A neutral missing platinum atom (VPt) (site 3 of 4) in GePt₉Ti₂ [P4/mmm] (24-atom cell, from the pure elements) was studied in MACE-MPA-0 (machine-learned potential), where its formation enthalpy equals 2.02 eV.

Within r²SCAN+SOC, a neutral missing nitrogen atom (VN) in HfNSnZr [P6̄m2] (32-atom cell, from the pure elements) (remark: doubtful: it includes the strain energy of another functional's geometry) is found to have a formation enthalpy of 3.58 eV.

A neutral Sn-on-Pb antisite (next to 6 Se) in Pb2Sn8Se5Te5 [P1] (40-atom cell, from the pure elements) was studied in HSE06 (remark: doubtful: it includes the strain energy of another functional's geometry), where its formation enthalpy equals 0.46 eV.

A neutral missing gallium atom (VGa) (site 2 of 5) in Al₂As₂Ga₅Sb₅ [P1] (28-atom cell, from the pure elements) was studied in HSE06 (remark: doubtful: it includes the strain energy of another functional's geometry), where its formation enthalpy equals 3.43 eV.

Within rMS-RPBEl, a neutral missing tungsten atom (Va_W) (site 1 of 2) in C₈Ta₅VW₂ [Cm] (48-atom cell, from the pure elements) (remark: doubtful: it includes the strain energy of another functional's geometry) is found to have a formation enthalpy of 1.83 eV.

Within r2SCAN, a neutral barium interstitial (Baᵢ) in BaCdOPo [P6₃mc] (32-atom cell, from the pure elements) (remark: doubtful) is found to have a formation enthalpy of 1.93 eV.

A neutral interstitial copper atom (Cuᵢ) in ordered In₀.₆Ga₀.₄P [Imm2] (30-atom cell, from the pure elements) was studied in PBEsol, where its formation enthalpy equals 1.75 eV.

A neutral missing mercury atom (VHg) (site 3 of 7) in CdHg₇S₄Se₄ [Pm] (32-atom cell, from the pure elements) was studied in r2SCAN, where its formation enthalpy equals 2.33 eV.

A neutral missing selenium atom (VSe) (site 4 of 5) in Ge₇Se₇SnTe [Pmm2] (32-atom cell, from the pure elements) was studied in r2SCAN (remark: doubtful: the cells may differ in a second way, such as a distortion that only some of them made, so their differences needn't come from the stated change), where its formation enthalpy equals 1.62 eV.

Within r2SCAN, a neutral interstitial oxygen atom (Oᵢ) in LaScZn₂ [P4/mmm] (32-atom cell, from the pure elements) is found to have a formation enthalpy of -4.69 eV.

Within MACE-MPA-0 (machine-learned potential), a neutral Te vacancy in Mo2SSe2Te [R3m] (24-atom cell, from the pure elements) (remark: doubtful: it includes the strain energy of another functional's geometry) is found to have a formation enthalpy of 1.26 eV.

A neutral Sr vacancy (site 2 of 2) in Sr3Fe2SnO9 [P-3] (45-atom cell, from the pure elements) was studied in HSE06 (remark: doubtful: it includes the strain energy of another functional's geometry), where its formation enthalpy equals 9.60 eV.

A neutral zinc-on-antimony antisite defect (ZnSb) (8-fold site) in Sb₂SrZn [I4/mmm] (40-atom cell, from the pure elements) was studied in TM (remark: doubtful: it includes the strain energy of another functional's geometry), where its formation enthalpy equals 0.97 eV.

A neutral O interstitial in UH2O4 [Cmce] (56-atom cell, from the pure elements) was studied in PBEsol, where its formation enthalpy equals 1.31 eV.

Within PBEsol, a neutral missing scandium atom (VSc) in Al₃Co₄Sc [P4/mmm] (32-atom cell, from the pure elements) is found to have a formation enthalpy of 3.52 eV.

Within SCAN+rVV10, a neutral zirconium-on-aluminum antisite defect (ZrAl) (site 2 of 2) in Al₃Hf₁₂Zr [P4/mmm] (32-atom cell, from the pure elements) (remark: doubtful: it includes the strain energy of another functional's geometry) is found to have a formation enthalpy of 1.54 eV.